At the r2SCAN meta-GGA level, monoclinic NaPb$_{2}$IO$_{6}$(10$\bar{1}$) surface in P2$_{1}$/c, No. 14 (outermost layer O, subsurface O and O) shows a surface energy of 0.51 J m-2.
At the r2SCAN meta-GGA level, monoclinic BaW$_{2}$TeO$_{9}$(001) surface in P2$_{1}$, No. 4 (outermost layer O, subsurface Te) shows a surface energy of 0.50 J m-2.
According to r2SCAN meta-GGA, the (101) surface of Fe4Ir in I4/m (ending in Fe over Fe and Ir) has a surface energy of 2.64 J m-2.
At the r2SCAN meta-GGA level, trigonal LaScRh$_{2}$Ga$_{2}$(10$\bar{1}$0) surface in P$\bar{3}$m1, No. 164 (outermost layer half a layer of LaSc, subsurface RhGa) shows a surface energy of 1.65 J m-2.
At the r2SCAN+rVV10 level, monoclinic BiSnBS$_{4}$(100) surface in P2$_{1}$, No. 4 (outermost layer half a layer of S, subsurface B) shows a surface energy of 0.27 J m-2.
According to r2SCAN+rVV10, the (010) surface of CaBi2 in Cmcm (ending in Bi over Ca) has a surface energy of 0.54 J m-2.
According to r2SCAN meta-GGA, the (001) surface of LiLa2OsO6 in P21/c (ending in half a plane of La2O2 over 2 O, LiOs, 2 O, La2O2 and 2 O) has a surface energy of 1.53 J m-2.
According to r2SCAN+rVV10, rock salt indium(II) telluride(110) surface (outermost layer InTe, subsurface InTe) has a surface energy of 0.47 J m-2.
According to r2SCAN meta-GGA, cubic BaIrP(100) surface in P2$_{1}$3, No. 198 (outermost layer Ir, subsurface Ba) has a surface energy of 1.03 J m-2.
At the r2SCAN+rVV10 level, orthorhombic BaSrSnSe$_{4}$(010) surface in Ama2, No. 40 (outermost layer half a layer of Ba, subsurface Se) shows a surface energy of 0.49 J m-2.
According to r2SCAN+rVV10, tetragonal Ba$_{2}$Sb(001) surface in I4/mmm, No. 139 (outermost layer Ba, subsurface Sb) has a surface energy of 0.45 J m-2.
At the r2SCAN meta-GGA level, the (01-12) surface of HgCd2O3 in R-3m (ending in Cd over O) shows a surface energy of 1.10 J m-2.
According to r2SCAN+rVV10, orthorhombic HgCd$_{2}$SeS$_{2}$(110) surface in Cmc2$_{1}$, No. 36 (outermost layer HgCdSeS, subsurface Cd$_{2}$S$_{2}$) has a surface energy of 0.40 J m-2.
According to r2SCAN meta-GGA, the (100) surface of In3SeS3 in I-43m (ending in S over In3SeS2) has a surface energy of 0.25 J m-2.
According to r2SCAN+rVV10, monoclinic Ba$_{4}$Si$_{3}$Br$_{2}$(010) surface in P2$_{1}$/c, No. 14 (outermost layer Ba, subsurface Ba and Ba) has a surface energy of 0.61 J m-2.
According to r2SCAN meta-GGA, tetragonal SrZnAsF(101) surface in P4/nmm, No. 129 (outermost layer As, subsurface ZnF) has a surface energy of 0.69 J m-2.
At the r2SCAN meta-GGA level, β-bismuth orthoarsenate(101) surface (outermost layer Bi, subsurface O) shows a surface energy of 0.57 J m-2.
At the r2SCAN meta-GGA level, the (101) surface of MgSnP2 in I-42d (ending in half a plane of P over Mg, P and Sn) shows a surface energy of 0.91 J m-2.
According to r2SCAN meta-GGA, rhombohedral Ti$_{4}$CrC$_{5}$(10$\bar{1}$10) surface in R$\bar{3}$m, No. 166 (outermost layer Ti$_{4}$CrC$_{5}$, subsurface Ti$_{4}$CrC$_{5}$) has a surface energy of 1.62 J m-2.
At the r2SCAN meta-GGA level, triclinic LiInNb$_{3}$Cl$_{9}$(100) surface in P$\bar{1}$, No. 2 (outermost layer Li, subsurface In) shows a surface energy of 0.10 J m-2.
At the r2SCAN meta-GGA level, trigonal Ti$_{6}$Sn$_{2}$N(10$\bar{1}$1) surface in P$\bar{3}$m1, No. 164 (outermost layer 2 Ti, subsurface TiSn) shows a surface energy of 1.87 J m-2.
According to r2SCAN meta-GGA, monoclinic magnesium wolframate(11$\bar{1}$) surface in P2/c, No. 13 (outermost layer O, subsurface O and MgWO$_{2}$) has a surface energy of 0.53 J m-2.
Experiment gives Si (Fd-3m) a surface energy of 1.24 J/m². At the r2SCAN meta-GGA level, a (011)-oriented surface of open-framework elemental silicon (Si24) (outermost layer Si, subsurface Si and Si) shows a surface energy of 1.41 J m-2.
According to r2SCAN meta-GGA, cubic diberyllium carbide(111) surface in Fm$\bar{3}$m, No. 225 (outermost layer Be, subsurface C) has a surface energy of 1.52 J m-2.
According to r2SCAN+rVV10, monoclinic Ta$_{2}$PdSe$_{6}$(40$\bar{1}$) surface in C2/m, No. 12 (outermost layer Se, subsurface Se, Ta, Se and Pd) has a surface energy of 0.31 J m-2.
According to r2SCAN meta-GGA, orthorhombic YCo$_{3}$P$_{2}$(011) surface in Pmmn, No. 59 (outermost layer CoP, subsurface Co) has a surface energy of 1.98 J m-2.
At the r2SCAN meta-GGA level, orthorhombic caesium perrhenate(101) surface (outermost layer O, subsurface Cs) shows a surface energy of 0.16 J m-2.
At the r2SCAN meta-GGA level, perovskite calcium ruthenium trioxide(001) surface (outermost layer 2 O, subsurface O) shows a surface energy of 1.43 J m-2.
According to r2SCAN meta-GGA, hexagonal Ca$_{2}$CuZn$_{2}$P$_{3}$(10$\bar{1}$2) surface in P6$_{3}$/mmc, No. 194 (outermost layer half a layer of Ca, subsurface Cu (out of CuP$_{2}$), 2 P (out of CuP$_{2}$), Zn, half a layer of Ca and Zn) has a surface energy of 0.96 J m-2.
According to r2SCAN+rVV10, orthorhombic CsSmSiS$_{4}$(011) surface in P2$_{1}$2$_{1}$2$_{1}$, No. 19 (outermost layer half a layer of S, subsurface half a layer of Sm, S, Si, half a layer of S and S) has a surface energy of 0.41 J m-2.
At the r2SCAN meta-GGA level, cubic Cs$_{2}$LiCo(CN)$_{6}$(110) surface in Fm$\bar{3}$m, No. 225 (outermost layer 2 N, subsurface 2 C) shows a surface energy of 0.24 J m-2.
At the r2SCAN meta-GGA level, monoclinic Tl$_{4}$Si$_{5}$O$_{12}$(11$\bar{1}$) surface in C2/c, No. 15 (outermost layer Tl (out of TlSi), subsurface O, O, 2 O, Si (out of TlSi) and Tl) shows a surface energy of 0.66 J m-2.